DFT results

## AgRb2Sb [Cmcm]
r2SCAN+D4 results
average high-frequency dielectric constant: 6.050
directionally averaged long-wavelength refractive index: 2.460

## Cs3AuO (cesium auride oxide) [P6_3/mmc]
r2SCAN+D4 results
average high-frequency dielectric constant: 4.305
directionally averaged long-wavelength refractive index: 2.075

## IrLiSe2 [R-3m], ε_biax = +3% in the (11-20) plane
r²SCAN results
remark: doubtful
average high-frequency dielectric constant: 11.05
directionally averaged long-wavelength refractive index: 3.324

## WPbCaO6 [P312]
PBEsol results
average high-frequency dielectric constant: 5.546
directionally averaged long-wavelength refractive index: 2.355
Δn (n_e − n_o): -0.643

## LiNa5TePo2 [Imm2]
PBEsol results
average high-frequency dielectric constant: 5.059
directionally averaged long-wavelength refractive index: 2.249

## Li2AcAlSe3S [Cm]
r²SCAN results
average high-frequency dielectric constant: 5.423
directionally averaged long-wavelength refractive index: 2.329

## scheelite-type CaMoO4 [I41/a]
SG4 results
average high-frequency dielectric constant: 3.991
directionally averaged long-wavelength refractive index: 1.998
Δn (n_e − n_o): 0.008
observed: refractive index 1.97 (powellite, at 589 nm, single listed index), size of the birefringence 0.011 (powellite, at 589 nm)

## ZnRb2O2 [I4/mmm]
EV93 results
average high-frequency dielectric constant: 2.751
directionally averaged long-wavelength refractive index: 1.659

## ordered CdAs0.25P1.75 [P2]
PBEsol results
remark: doubtful
average high-frequency dielectric constant: 12.27
directionally averaged long-wavelength refractive index: 3.503

## BeRbBr2Cl [Cmc2_1]
PBEsol results
average high-frequency dielectric constant: 2.773
directionally averaged long-wavelength refractive index: 1.665

## CsScS2O8 [P-3m1]
EV93 results
average high-frequency dielectric constant: 2.543
directionally averaged long-wavelength refractive index: 1.595
Δn (n_e − n_o): -0.047
observed: CsScS2O8 (trigonal, anhydrous alum type, P321): refractive index 1.56 (single crystal, at 589 nm, in the basal plane)

## Na4Be4As3P [I4mm]
PBEsol results
average high-frequency dielectric constant: 8.192
directionally averaged long-wavelength refractive index: 2.862

## ZrSiC2 [P6_3mc]
PBEsol results
remark: doubtful
average high-frequency dielectric constant: 14.54
directionally averaged long-wavelength refractive index: 3.813

## La2Zr2O7 (lanthanum zirconate) [C2/m]
PBEsol results
average high-frequency dielectric constant: 3.884
directionally averaged long-wavelength refractive index: 1.971

## ordered Sn2.5Si0.5N4 [Pm]
r²SCAN results
remark: doubtful
average high-frequency dielectric constant: 5.758
directionally averaged long-wavelength refractive index: 2.400

## InCsS2 [C2/c]
r²SCAN results
average high-frequency dielectric constant: 3.587
directionally averaged long-wavelength refractive index: 1.894